an adlayer of CH3CH(CH2)CH3 on Al-terminated Al3Ti(110), 1.4 nm² cell by rev-vdW-DF2 (remark: not checked against measurements; lies above a mixture of thinner and denser layers in rev-vdW-DF2) -> mean formation energy per adsorbate (1.4 per nm², against CH4(g) and H2(g)) 2.24 eV, mean formation energy per adsorbate (2.1 per nm², against CH4(g) and H2(g)) 2.23 eV
amorphous Si3N4 with 4.3 F and 4.3 NH per nm², etch step (*N)2SiF2 + CH3F(g) → (*N)SiF3 + *N(CH3) (CH3F breaking the Si-N back bond; once the site has reacted with 1 HF), at the Si that starts bonded to F at 1.58, F at 1.58, N at 1.72 and N at 1.74 Å, whose 1.72 Å bond breaks, 1.16 nm² cell by r²SCAN+rVV10 (remark: its edge-sharing tetrahedra may be unusually reactive; one patch of a glass that a learned potential made; one site of one small amorphous model; the surface is metastable, as it has a lower form) -> zero-point correction to the reaction energy (from the separated reactants to the product) 0.08 eV